First-principles data

## Ba2LaHfO6 (space group C2/m, monoclinic)
DFT-r2SCAN results
stiffness constant D in the magnon dispersion E = Dq²: 1620 meV Å²
Aex: 3.9 pJ/m

## Co2NiZnC (space group P4/mmm)
r2SCAN+SOC results
orbital moment μL of Co for spins parallel to the c axis: 0.050 μB

## Rb2MgCrF6 (space group I4/mmm, tetragonal)
DFT-HSE06 results
calculated minimum direct band gap: 4.47 eV

## AgCr2S4 (space group P2/m, monoclinic)
r2SCAN+SOC results
mL(Ag) with the spin axis along [1 0 −0.39]: 0.011 μB

## Sc3Ir3Ge2B (space group P-62m)
DFT-r2SCAN results
Vzz(B): -0.17 ×10²¹ V/m²
absolute value of the nuclear quadrupole coupling constant of boron: 0.164 MHz
maximum boron nuclear quadrupole resonance (NQR) frequency: 0.082 MHz

## Sr4Bi2S (space group Cmce), electrons
r2SCAN+SOC results
remark: The undoped crystal's own electrons and holes change the coefficient by 10 μV/K or more up to 10¹⁸ per cm³ at 900 K, and the second set's often at heavier doping and lower temperature too. Those values hang on the gap, and on giving electrons and holes the same relaxation time. r2SCAN usually makes a gap too narrow. HSE06 gives these bands a gap of 0.62 eV
(S²σ/τ)_max at room temperature: 2.4 ×10¹⁰ W/(m K² s)

## MnRh6Al5 (space group Cmmm, orthorhombic)
r2SCAN+SOC results
Mn orbital moment for magnetization along the b axis: 0.016 μB
orbital moment μL of Mn for spins parallel to the c axis: 0.018 μB

## Y2IrCu3Ga4 (space group P-4m2, tetragonal)
DFT-r2SCAN results
Vzz(Ir): -13.6 ×10²¹ V/m²
asymmetry parameter of the electric field gradient at Ir: 0.00
absolute value of the nuclear quadrupole coupling constant of iridium: 268 MHz
maximum iridium nuclear quadrupole resonance (NQR) frequency: 134 MHz

## Y5PtIn4 (space group P4/mmm)
DFT-r2SCAN results
Vzz(Pt): 4.65 ×10²¹ V/m²
asymmetry parameter of the electric field gradient at Pt: 0.00

## Pr3AsS5Cl2 (space group Cc)
DFT-r2SCAN results
rms displacement of S along the a axis at 298 K: 0.097 Å
root-mean-square displacement of sulfur atoms along b at 298 K: 0.100 Å
rms displacement of S along c at 298 K: 0.100 Å
rms displacement of Cl along the a axis at 298 K: 0.153 Å
root-mean-square displacement of chlorine atoms along b at 298 K: 0.127 Å
rms displacement of Cl along c at 298 K: 0.125 Å

## Ni2PtAu (space group P4/mmm)
DFT-r2SCAN results
Vzz(Au): 6.40 ×10²¹ V/m²
asymmetry parameter of the electric field gradient at Au: 0.00
absolute value of the nuclear quadrupole coupling constant of gold: 84.7 MHz
maximum gold nuclear quadrupole resonance (NQR) frequency: 42.4 MHz

## YPt2Ge2 (space group P4/nmm, tetragonal)
DFT-r2SCAN results
energy width ΔE of the hyperbolic window: 0.00 eV

## Sr4P (space group Fdd2, orthorhombic)
r2SCAN+rVV10 results
Vzz(P): -0.90 ×10²¹ V/m²
asymmetry parameter of the electric field gradient at P: 0.45

## layered perovskite Ca3Ti2O7(100) deposited on tetragonal BiOI(001)
r2SCAN+rVV10 with HSE06 band edges results
remark: this method missed its lab check
barrier height for electrons going from BiOI to Ca3Ti2O7: 3.44 eV

## Ag2HgSnTeS3 (space group Cm, monoclinic)
r2SCAN+rVV10 results
asymmetry parameter of the electric field gradient at Sn: 0.23

## Cu2AuPS4 (space group I-42m, tetragonal), 197Au Mössbauer spectrum
DFT-r2SCAN results
electric quadrupole splitting at the gold nucleus: 2.15 mm/s
Vzz(Au): 20.3 ×10²¹ V/m²
asymmetry parameter of the electric field gradient at Au: 0.00

## I-42d SiO2(110) on Pnma LaBO3(101)
r2SCAN+rVV10 results
work of separation (WoS): 0.92 J/m²
interface dipole potential: 2.45 eV

## PbBi2Te4/Bi2Te2S bilayer
r2SCAN+rVV10 with HSE06 band edges results
barrier height for electrons going from Bi2Te2S to PbBi2Te4: -0.090 eV

## MgCu2-type CeOs2, 189Os Mössbauer spectrum
DFT-r2SCAN results
quadrupole coupling eQV_zz at the Os site: -19.75 mm/s
Vzz(Os): -27.7 ×10²¹ V/m²
asymmetry parameter of the electric field gradient at Os: 0.00

## Ca4AgGa (space group C2/c, monoclinic)
DFT-r2SCAN results
density of states at the Fermi level: 0.62 per eV per atom
Sommerfeld parameter γ from the bare DOS at EF: 8.70 mJ/(mol K²)

## ScGaS3 (space group Pnma, orthorhombic), holes
HSE06+SOC results
(S²σ/τ)_max at room temperature: 13 ×10¹⁰ W/(m K² s)

## Ge5As2Te8 (space group P-3m1, trigonal), electrons
HSE06+SOC results
absolute Seebeck coefficient S(T = 900 K) at doping level N = 1e+18 cm⁻³: 106 μV/K
absolute Seebeck coefficient S(T = 900 K) at doping level N = 1e+19 cm⁻³: 61 μV/K

## ZrNbHgC (space group P-3m1, trigonal)
DFT-r2SCAN results
Vzz(Hg): -54.7 ×10²¹ V/m²
asymmetry parameter of the electric field gradient at Hg: 0.00
absolute value of the nuclear quadrupole coupling constant of mercury: 512 MHz
maximum mercury nuclear quadrupole resonance (NQR) frequency: 256 MHz

## BaGd2PtO5 (space group P4/mbm, tetragonal)
r2SCAN+SOC results
magnetic anisotropy constant K: 0.13 MJ/m³
E_MCA: 0.053 meV per magnetic atom